Computed values

Compound, Symmetry, System, Method, Remark, Result
SnNi6Te2, "I4mm, no. 107", -, PBEsol+DMFT, -, computed band gap 0.0 eV
GaMg8, "I4/mmm, no. 139", "(001) slab, 6.6-Å-thick slab", DFT (r2SCAN), -, work function 3.5 eV
germanium diselenide, "Fdd2, no. 43", "Be_Ge defect (site 2 of 2), substitution level 1/12", DFT (r2SCAN), -, substitution energy 0.3 eV
Pt5Cr, "Cmmm, no. 65", -, DFT (PBEsol), -, bulk modulus 267 GPa
KIrSe2, R-3m, "(11-20) surface, 7.7 Å film", N12-SX, doubtful: it includes the strain energy of another functional's geometry, surface energy 0.8 J/m²
Al2SiTe, "I-42d, no. 122", -, hybrid DFT (HSE06), -, formation energy -0.2 eV per atom
NiZrHf2, "Pnma, no. 62", "(100) slab, 8.8-Å-thick slab", DFT (r2SCAN), -, work function 3.6 eV
Hf2Se3, "R-3, no. 148", -, PET-OMat-S (machine-learned potential), -, bulk modulus 66 GPa
AlTa5Si2, "I4/mcm, no. 140", "Ta_Al^{0} defect, 32-site supercell", MS-PBEl, -, density of states within about 0.4 eV of the Fermi level 0.381 states/eV per atom
SrBaSi, "F-43m, no. 216", "(110) slab, 8.2-Å-thick slab", MS-B86bl, -, ionization energy 2.5 eV
strontium orthostannate, "Cmce, no. 64", "Rh_Sn defect, substitution level 1/4", hybrid DFT (HSE06), -, substitution energy 2.9 eV
Co2Ni2Cu3, R-3m, "(10-11) surface, 8.5 Å film", DFT (r2SCAN), -, surface energy 2.2 J/m²